First-principles data

A carbon–oxygen defect pair (C_i–O_i) in Si (charge +1, spin 1/2, about Cs symmetry, nucleus: Si with 4 Si at 2.33 to 2.36 Å, 3.16 Å from the atom with the most spin, mean of 2 alike) was studied in HSE06 hybrid DFT (remark: sensitive to the k-mesh; the isotropic part lacks core polarization), where its smallest-magnitude principal value of the ²⁹Si hyperfine tensor equals -26.2 MHz, its median-magnitude eigenvalue of A(²⁹Si) equals -27.2 MHz and its ²⁹Si HF tensor principal value A_ii (largest in magnitude) equals -42.4 MHz.
Scandium substituting for silicon in Si2ON2 (space group Cmc21) was studied in DD-RSH-CAM, where its nearest-neighbour Sc–O distance, charge state +1 equals 1.83 Å, its off-centre displacement of the Sc atom at charge +1 equals 0.40 Å, its nearest-neighbour Sc–O distance, charge state 0 equals 1.86 Å, its off-centre displacement of the Sc atom at charge 0 equals 0.42 Å, its nearest-neighbour Sc–O distance, charge state -1 equals 1.88 Å and its off-centre displacement of the Sc atom at charge -1 equals 0.22 Å.
A Zn atom (bonded to 4 O at 1.95 to 2.17 Å) in amorphous InGaZnO_x (In/Ga/Zn molar ratio 5/1/3) (sample 4, generated by quenching, no defect introduced) was studied in r2SCAN with semicore states (remark: such values missed their lab check; a learned potential made the glass), where its ⁶⁷Zn C_Q equals 30.7 MHz.
Within r2SCAN meta-GGA, arsenic substituting for aluminum in alpha-Al2O3 (space group R-3c) (charge -2, atom: Al with 6 O at 1.85 to 2.23 Å, 2.7 Å from the defect) is found to have a ground-state Bader charge of Al of 2.47 e and a change in Al Bader charge relative to the perfect crystal of -0.04 e.
Within HSE06 hybrid DFT, an O atom (bonded to 2 Si at 1.62 to 1.64 Å with an angle of 132°; 3.1 Å from the defect's centre; 2.9 Å into the amorphous SiO2 from the interface) at an O vacancy (charge 0; 0.2 Å into the Si0.75Ge0.25 from the interface) in a stack of SiO2 on Si0.75Ge0.25(001) strained to Si (remark: one small model of the interface; the alloy is an ordered stand-in) is found to have an IAO partial charge on O in the ground state of -0.92 e.
Hf2CuSb3 (space group P-4m2) (r2SCAN-relaxed structure) was studied in LAK + Boltzmann transport with a constant mean free path (remark: the same calculation in r2SCAN missed its lab check; so anisotropic that a polycrystal's value can lie far from the mean), where its 1/(e·abs(mean R_H)) at 295 K equals 13.3 ×10²² cm⁻³ and its μ_H/λ at 295 K (mean free path λ in nm) equals 0.263 cm²/Vs.
Within r2SCAN meta-GGA, an In atom (with a share of the trapped electrons; neighbours O at 2.11, 2.12, 2.14 and 2.31 Å; nearest metal Ga at 2.75 Å; 1.92 Å from the defect) at an O vacancy (charge 0; the missing O was bonded to 3 In and 1 Ga; nearest metals Ga at 1.6 Å, In at 1.9 Å, In at 2.4 Å, In at 2.4 Å and Ga at 3.5 Å) in amorphous InGaZnO_x (In/Ga/Zn molar ratio 2/1/2) (remark: such values missed their lab check, which had only other elements; a learned potential made the glass) is found to have a ¹¹⁵In NQCC (C_Q) of -156 MHz and an electric field gradient asymmetry parameter of 0.73.
An H atom (neighbours Ga at 1.58 Å (which has 4 O); nearest O at 2.46 and 2.58 Å) at interstitial H (charge -1; as H on metal; nearest metals Ga at 1.6 Å, Ga at 2.5 Å, Ga at 2.6 Å, Ga at 2.8 Å and Ga at 3.7 Å) in glassy Ga2O3 was studied in LAK on r2SCAN geometries (remark: such values missed their lab check, which had only other elements; a learned potential made the glass; usually not the lowest form at this charge; includes a lasting rearrangement of the glass), where its ²H C_Q equals 0.067 MHz and its electric field gradient asymmetry parameter equals 0.10.
a Ta adatom on Cu(111) (unreacted on the surface) was studied in r2SCAN+rVV10 (remark: this method missed its lab check), where its adsorption energy relative to the isolated gas-phase atom (positive = exothermic) equals 4.08 eV.
the asymmetric 33.6° grain boundary (-2 -13 5)/(-3 -3 2) (Σ33) in CsCl-type OsAl was studied in DFT (PBEsol) (remark: not checked against measurements), where its grain boundary formation energy equals 1.57 J/m^2.
Within PBE0-D3(BJ)//ωB97X-D3(BJ), the PCl2⁺ + O + 2e⁻ channel in electron ionization of gaseous POCl2 (remark: not checked against measurements) is found to have a thermodynamic threshold energy at 0 K of 13.47 eV.
Within RPBE//r2SCAN+rVV10, the reaction Mo(CO)3* → Mo(CO)3(g) at the added Mo atom (originally bonded to 4 Mo) on adatom-bearing Mo(110) (lateral cell area of 1.75 nm²) (remark: not checked against measurements; a state may be metastable; a structure isn't fully relaxed) is found to have a desorption energy of the etching product of 4.22 eV.
tetragonal (P42/nmc) HfO2 with Mg on 3.12% of the cation sites and compensating vacancies on 1.56% of the O sites (clamped to the polar phase's (111) plane at +1% biaxial strain, in its own lowest orientation, one quasi-random Hf31MgO63 cell) was studied in r2SCAN meta-GGA (remark: not checked against measurements; the tetragonal cell is distorted, and is tetragonal only on average), where its shortest pseudocubic lattice parameter equals 5.078 Å, its middle pseudocubic lattice parameter equals 5.090 Å and its length of the longest pseudocubic cell edge equals 5.213 Å.
Within optB88-vdW//PBE0-D3(BJ), the gas-phase reaction Al(iPr-amd)I2 → Al(CH3)I2 + CH3CH(CH3)NC(CH3)NCHCH3 (iPr-amd: N,N'-diisopropylacetamidinate) (remark: the same calculation in ωB97M-V missed its lab check on main-group barriers; the saddle lies below the separated products; a bond opens before this saddle, over an unknown barrier) is found to have an activation enthalpy ΔH‡ at 298 K, one step of 242.1 kJ mol⁻¹.
the appearance of Cl⁺ from gaseous InCl3 under electron impact (co-products: InCl2 + 2 e⁻) was studied in PBE0-D3(BJ)//ωB97X-D3(BJ) (remark: not checked against measurements), where its thermodynamic threshold energy at 0 K equals 16.56 eV.
B on C's site at the Lomer edge dislocation in C (space group Fd-3m) (Burgers vector 1/2⟨110⟩, line along ⟨110⟩, glide plane (001), core structure: 5/7 ring, one defect per 10.1 Å of line) was studied in HSE06 on r2SCAN geometries (remark: the same calculation in r2SCAN missed its lab check in Si; the crystal between the cell's cores is strongly sheared), where its defect–dislocation binding energy at E_F = E_V + 0.03 eV, positive for attraction equals 1.63 eV and its defect–dislocation binding energy at E_F = E_V + 4.49 eV, positive for attraction equals 1.63 eV.
dissociative electron capture by gaseous SiHFClI to give SiHFI + Cl⁻ was studied in CCSD(T)//ωB97X-D3(BJ) (remark: not checked against measurements), where its thermodynamic threshold energy at 0 K equals 1.22 eV.
a 2-atom Ir cluster on bare β-Si3N4(0001) (energetically preferred flat adsorption geometry) was studied in r2SCAN+rVV10 (remark: the surface is metastable, as it has a lower form), where its minimum Ir–Ir distance within the cluster equals 2.45 Å, its nearest-neighbour distance to surface N equals 1.95 Å, its Bader net charge on the supported cluster (positive = electron-deficient) equals -0.16 e, its cluster-projected net spin moment, Hirshfeld scheme equals 1.5 μ_B and its adhesion energy of the cluster to the support, without cluster relaxation energy (positive = attractive) equals 9.10 eV.
Within r2SCAN-D4/SMD//B3LYP-D4, the aqueous cleavage of the Si-Si bond of SiF-Si under the dimer of a nine-atom cage cut from Si(100) and capped with H (a cluster model of silicon) by water (pure water, 3 explicit water molecules added, direct reaction, no adduct formed) (remark: this method missed its lab check; a structure keeps a stray imaginary mode; the vibrations don't confirm a saddle; a lower path may exist) is found to have a free energy of activation ΔG_act (25 °C, max. rise from reactants or any prior minimum) of 90.5 kJ mol⁻¹ and a log10 of the reaction rate per bond in 1/s from the Eyring equation for pure water at 25 °C of -3.1.
missing O atom with 2 H atoms added, near the boundary of amorphous SiO2 on amorphous InGaZnO4 (at a depth of 3.3 Å in amorphous InGaZnO4 from interface 1) was studied in r2SCAN meta-GGA (remark: one site in one model; shallow levels aren't counted; the passivant doesn't stay bonded at the defect; includes a wider rearrangement of the stack), where its equilibrium charge state over the entire bandgap of amorphous InGaZnO4 equals 4 e.
Within rev-vdW-DF2, copper replacing one aluminum atom in the outermost layer of the (110) surface of NiAl terminated by aluminum and nickel is found to have a vertical position of Cu above the clean surface's outermost atoms of -0.12 Å, an off-center displacement of Cu of 0.12 Å, a Cu–Ni NN distance of 2.52 Å, a Cu–Al NN distance of 2.82 Å, a Bader charge on Cu of -0.11 e and a maximum host-atom displacement of 0.06 Å.
the gas-phase formation of Al(SiCl3)(CH3)2 and SiHCl3 from AlH(CH3)2 and Si2Cl6 by silylation was studied in transition-state theory with Eckart tunneling on r2SCAN-D4//ωB97X-D3(BJ) (remark: not checked against measurements; a far lower saddle may exist), where its base-10 logarithm of the limiting high-pressure rate constant k_∞ in cm³ molecule⁻¹ s⁻¹ at 100 °C equals -22.8, its base-10 logarithm of the limiting high-pressure rate constant k_∞ in cm³ molecule⁻¹ s⁻¹ at 200 °C equals -21.2, its base-10 logarithm of the limiting high-pressure rate constant k_∞ in cm³ molecule⁻¹ s⁻¹ at 300 °C equals -20.1 and its base-10 logarithm of the limiting high-pressure rate constant k_∞ in cm³ molecule⁻¹ s⁻¹ at 400 °C equals -19.3.
polar orthorhombic (space group No. 29) HfO2 co-substituted with Al (6.25% of cation sites) and Si (3.12% of cation sites) plus compensating O-site vacancies (1.56% of O sites) (relaxed lattice parameters and positions (zero stress), one Hf29Al2SiO63 SQS, no configurational averaging) was studied in r2SCAN+rVV10, where its effective coordination number of Al equals 5.0, its mean bond length of aluminum atoms equals 1.895 Å, its effective coordination number of Hf equals 6.4, its mean bond length of hafnium atoms equals 2.118 Å, its effective coordination number of Si equals 5.8 and its mean bond length of silicon atoms equals 1.807 Å.
Within harmonic transition-state theory on RPBE//rev-vdW-DF2, the reaction Sc(Me-amd)Cp2* → ScCp2* + Me-amd* on Al/Sc-terminated Al3Sc(111) (Me-amd: N,N'-dimethylacetamidinate) (remark: only an estimate, as no saddle converged; the reactant is unbound in this method, so this means little) is found to have a log10 of the forward rate coefficient in s⁻¹ at 200 °C of 0.7, a log10 of the forward rate coefficient in s⁻¹ at 300 °C of 2.7 and a log10 of the forward rate coefficient in s⁻¹ at 400 °C of 4.1.
Within r2SCAN meta-GGA, a Si vacancy with added 2 H near the interface of Si3N4 on Si(001) (in the silicon, 3.8 Å away from interface 1) (remark: one site in one model; one charge is only metastable; the same calculation in HSE06 missed its lab check) is found to have a trap energy E_T − E_V for the +2/+1 transition, referenced to the Si valence band of -0.12 eV and a trap energy E_T − E_V for the -1/-2 transition, referenced to the Si valence band of 1.06 eV.
Within DFT (PBEsol), Ca-substituted perovskite SrTiO3 (4 Ca on Sr sites per 8 formula units) (one quasi-random cell, (110) film clamped to the lattice of SrRuO3, space group P1, pseudocubic axes a ≤ b) (remark: the same calculation in PBEsol on the r2SCAN+rVV10 structure missed its lab check; functionals give different space groups; for one orientation of the dopants) is found to have an optical dielectric constant along the a axis of 6.02, an electronic dielectric constant ε_∞ along b of 5.49 and an ε_∞ along c of 5.99.
one added water molecule (whole or as two hydroxyls) in amorphous In-Zn oxide (In:Zn = 5:1) (at a site beside a void where it rests at charge 0 as two hydroxyls, with O bonded to Zn at 2.00 Å, In at 2.27 Å, In at 2.28 Å, and O bonded to Zn at 2.10 Å, In at 2.20 Å, In at 2.22 Å) was studied in r2SCAN meta-GGA (remark: a learned potential made the glass; not checked against measurements, and a related check on crystals missed; one site in one model), where its dissociation energy ΔE_diss (intact molecule → two hydroxyls) equals -0.79 eV.
Within r2SCAN-D4//ωB97X-D3(BJ), the gas-phase dissociation Mo(CO)4(SMe2) → Mo(CO)4 + Me2S (remark: not checked against measurements) is found to have a bond dissociation energy at 0 K of 1.45 eV.
Within rev-vdW-DF2, the TiSi2 (1 1 0) surface (space group Fddd) (outer planes as cut: Si2/Si2/Ti2/Si2 at depths of 0.0/0.7/1.4/2.1 Å, axes: 4.8 × 8.3 × 8.5 Å) (remark: not checked against measurements) is found to have a surface energy σ (at mid-range chemical potentials) of 1.9 J/m^2, a surface energy σ (Si-poor limit) of 1.9 J/m^2 and a surface energy σ (Si-rich limit) of 1.9 J/m^2.
Within PW6B95-D3(BJ)//ωB97X-D3(BJ), the reactant complex of the gas-phase ligand exchange RhCl(CO)2 + AlH(CH3)2 → RhH(CO)2 + Al(CH3)2Cl (singlet) (remark: not checked against measurements) is found to have a relative enthalpy ΔH at 298 K (isolated reactants taken as zero) of -169.0 kJ mol⁻¹.
freestanding monolayer 2H-MoS2 under 2% biaxial tension with one S vacancy was studied in HSE06 hybrid DFT (remark: such values missed their lab check), where its (0/1+) level relative to the valence band maximum equals -0.17 eV, its (0/1+) level's depth below the conduction band minimum equals 1.92 eV, its charge-state transition energy E(+1/0) on the absolute vacuum scale equals -6.45 eV, its (1-/0) level relative to the valence band maximum equals 1.42 eV, its (1-/0) level's depth below the conduction band minimum equals 0.33 eV and its charge-state transition energy E(0/-1) on the absolute vacuum scale equals -4.86 eV.
Within RPBE//r2SCAN+rVV10, the etch step (*O)2Si(OH)2 + HF(g) → (*O)SiF(OH)2 + *OH (HF breaking the Si-O back bond) on amorphous SiO2 with 4.1 OH per nm² (at a site where one Si atom starts bonded to O at 1.60, O at 1.63, O at 1.64, O at 1.64 Å, 1.45 nm² cell) (remark: not checked against measurements; one patch of a glass that a learned potential made; one site of one small amorphous model; the surface is metastable, as it has a lower form) is found to have an initial-state adsorption energy E_ads (negative values indicate binding) of -0.16 eV.